Computed values

Within r2SCAN meta-GGA, monoclinic Cl$_6$K$_2$Sn is found to have a shortest Sn nearest-neighbor distance of 2.445 Å.
Within DFT (PBE), monoclinic Br$_6$K$_2$Sn is found to have a shortest Sn nearest-neighbor distance of 2.648 Å.
Within DFT (PBEsol), monoclinic CdO$_3$Sn (C2/m) is found to have a shortest Sn nearest-neighbor distance of 1.968 Å.
SnGe (P2) was studied in DFT (PBEsol), where its shortest Sn nearest-neighbor distance equals 2.800 Å.